DFT results

orthorhombic InAlGa2P4 [Pmm2] by GFN1-xTB (tight binding) -> energy of mixing from InGa3P4 and InAl3P4 in the Pmm2 structure -33.16 meV/atom